| formula | symmetry | case | theory | remark | result | experiment |
|---|---|---|---|---|---|---|
| AlRe4W | No. 216 | - | r2SCAN | - | Poisson's ratio (Voigt–Reuss–Hill average) 0.403; longitudinal sound speed in the polycrystalline material 4.742 km s⁻¹; vt (polycrystal) 1.913 km s⁻¹; ΘD (elastic) 257.4 K | - |
| MgMo3 | No. 223 | constrained to the Mo3Zn lattice | PBEsol | - | Poisson's ratio (Voigt–Reuss–Hill average) 0.316; longitudinal sound speed in the polycrystalline material 6.683 km s⁻¹; vt (polycrystal) 3.466 km s⁻¹; ΘD (elastic) 471.4 K | - |
| WBaSe3 | No. 221 | - | PBEsol | - | Poisson's ratio (Voigt–Reuss–Hill average) 0.348; longitudinal sound speed in the polycrystalline material 4.087 km s⁻¹; vt (polycrystal) 1.976 km s⁻¹; ΘD (elastic) 227.0 K | - |
| YIn3N4 | Pm-3m | - | LDA | - | Poisson's ratio (Voigt–Reuss–Hill average) 0.250; longitudinal sound speed in the polycrystalline material 6.446 km s⁻¹; vt (polycrystal) 3.722 km s⁻¹; ΘD (elastic) 526.2 K | - |
| La2CaO4 | No. 227 | - | r2SCAN | - | Poisson's ratio (Voigt–Reuss–Hill average) 0.332; longitudinal sound speed in the polycrystalline material 5.469 km s⁻¹; vt (polycrystal) 2.744 km s⁻¹; ΘD (elastic) 345.7 K | - |
| AuCoFeV | No. 47 | - | r2SCAN | doubtful | Poisson's ratio (Voigt–Reuss–Hill average) 0.252; longitudinal sound speed in the polycrystalline material 4.576 km s⁻¹; vt (polycrystal) 2.635 km s⁻¹; ΘD (elastic) 364.9 K | - |
| Cu7Ag | No. 225 | - | r2SCAN | - | Poisson's ratio (Voigt–Reuss–Hill average) 0.331; longitudinal sound speed in the polycrystalline material 4.944 km s⁻¹; vt (polycrystal) 2.486 km s⁻¹; ΘD (elastic) 359.8 K | - |
| SnMgH6 | No. 148 | - | PBEsol | doubtful: two programs disagree under PBEsol | Poisson's ratio (Voigt–Reuss–Hill average) 0.113 | - |
| rock salt AgCl | - | - | r2SCAN | - | Poisson's ratio (Voigt–Reuss–Hill average) 0.424; longitudinal sound speed in the polycrystalline material 3.321 km s⁻¹; vt (polycrystal) 1.205 km s⁻¹; ΘD (elastic) 147.0 K | Poisson's ratio = 0.41 (cerargyrite), longitudinal speed of sound = 3.114 km/s (rock salt, 295 K, Hill average of single-crystal elastic constants, ultrasonic pulse), transverse speed of sound = 1.206 km/s (rock salt, 300 K, Hill average of single-crystal constants, ultrasonic pulse), Debye temperature = 180 K (calorimetric, fit at T near theta/2) |
| Ni3CuO | Pm-3m | - | PBEsol | - | Poisson's ratio (Voigt–Reuss–Hill average) 0.377; longitudinal sound speed in the polycrystalline material 5.764 km s⁻¹; vt (polycrystal) 2.563 km s⁻¹; ΘD (elastic) 395.6 K | - |
| MgIn2HfO6 | R-3 | - | SevenNet-l3i5 (machine-learned potential) | - | Poisson's ratio (Voigt–Reuss–Hill average) 0.281; longitudinal sound speed in the polycrystalline material 5.595 km s⁻¹; vt (polycrystal) 3.086 km s⁻¹; ΘD (elastic) 437.4 K | - |
| Li2MoO4 | Fd-3m | - | PBEsol | - | Poisson's ratio (Voigt–Reuss–Hill average) 0.273; longitudinal sound speed in the polycrystalline material 5.617 km s⁻¹; vt (polycrystal) 3.139 km s⁻¹; ΘD (elastic) 474.0 K | - |
| Ca3BaO4 | No. 221 | - | HSE06 | - | Poisson's ratio (Voigt–Reuss–Hill average) 0.250; longitudinal sound speed in the polycrystalline material 6.590 km s⁻¹; vt (polycrystal) 3.806 km s⁻¹; ΘD (elastic) 498.3 K | - |
| In4CdZn3La4Mg4 | No. 215 | - | r2SCAN | - | Poisson's ratio (Voigt–Reuss–Hill average) 0.344; longitudinal sound speed in the polycrystalline material 3.568 km s⁻¹; vt (polycrystal) 1.739 km s⁻¹; ΘD (elastic) 198.9 K | - |
| PdBa4 | No. 221 | constrained to the Ba4Ni lattice | HSE06 | - | Poisson's ratio (Voigt–Reuss–Hill average) 0.273; longitudinal sound speed in the polycrystalline material 2.597 km s⁻¹; vt (polycrystal) 1.452 km s⁻¹; ΘD (elastic) 128.9 K | - |
| CdSc2O4 | Fd-3m | at 4 GPa | r2SCAN | - | Poisson's ratio (Voigt–Reuss–Hill average) 0.352; longitudinal sound speed in the polycrystalline material 7.098 km s⁻¹; vt (polycrystal) 3.388 km s⁻¹; ΘD (elastic) 484.7 K | - |